{"compound": "silicon", "system": "C_Si–F_i complex, charge +1, C1 but nearly Cs symmetry, local vibrational mode: the 2nd highest of 4", "method": "RPBE at r2SCAN's lattice", "harmonic wavenumber (64-site cell, one k-point) [cm-1]": 617}